Calculated properties

## monoclinic MoSSe (Cm, No. 8), P atom occupying a S lattice site (site 4 of 4), 1 in 8
PBE+D3(BJ) results
cell parameter a: 24.98 Å
b: 3.225 Å
c-axis lattice parameter: 5.581 Å
mean distance between the dopant and its 3 nearest neighbours: 2.413 Å
change in cell volume per atom: -1.140 %

## trigonal niobium disulfide (NbS₂) (P3̄m1, No. 164), isolated sheet, 2 layers
PBE+D3(BJ) results
work function Φ: 5.4 eV

## C16 RhZr₂, Ni atom occupying a Rh lattice site, 1 in 8
PET-OMat-S (machine-learned potential) results
substitution energy: 0.6 eV

## rock-salt MgSe (Fm-3m)
GGA-PBE results
cell parameter a: 5.509 Å
experiment: a = 5.451 Å (NaCl type)

## (101̄1)-oriented ilmenite-type cadmium titanate surface, 8.7 Å film
GGA-PBEsol results
conduction band minimum below the vacuum level: 3.6 eV

## ZrSi2 (Cmcm), (001) surface, 7.4 Å film
AM05 results
DOS within ~0.2 eV of EF: 0.408 states/eV per atom

## rhombohedral InN₂Sc (R3̄m, No. 166), neutral missing Sc atom, 28-atom cell
r²SCAN results
remark: doubtful: the moment doesn't fit the electron count, so bands are partly filled on this k-mesh
net magnetic moment of the simulation cell (spin only): 2.71 μ_B
largest local spin magnetic moment μ_spin: 0.276 μ_B

## trigonal Hf₂Se₃Te (P3m1, No. 156), neutral missing Se atom (site 2 of 3), 24-atom cell
LDA results
DOS within ~0.4 eV of EF: 0.337 states/eV per atom